Simulation summary

Compound, Symmetry, System, Functional, Remark, Result
RhZnSb (110) surface, F4̄3m, thickness t = 12.8 Å, r²SCAN+D3(BJ), -, surface energy σ 1.30 J m⁻²
Si₅C₃ (112̄0) surface, P3m1, thickness t = 4.8 Å, HSE06, doubtful, electron affinity (EA) 4.48 eV
Mg₂NiPdO₆, R3, -, HSE06, -, calculated VBM–CBM gap 2.84 eV
InAl₄As₃Sb₂ (010) surface, Imm2, thickness t = 4.2 Å, HSE12s, -, electron affinity (EA) 3.54 eV
CdHgZn₂Te₄, Amm2, "Li substituting for Hg (LiHg), 1 of 4 replaced", r2SCAN, -, length of lattice vector a 4.433 Å; b 8.888 Å; lattice parameter c 12.75 Å; avg. dopant–NN distance (4 neighbors) 2.709 Å; volume change per atom -1.333 %
Nb₄InSiC₂, P6̄m2, -, mBEEF, -, DOS within ~0.4 eV of EF 0.428 states/eV per atom
MgMnRhPt, F-43m, "(110) surface, 8.6 Å film", HSE06, -, calculated VBM–CBM gap 0.00 eV
LiTlSe₂ (110) surface, I4̄2d, thickness t = 10.5 Å, LDA, -, electron affinity (EA) 4.76 eV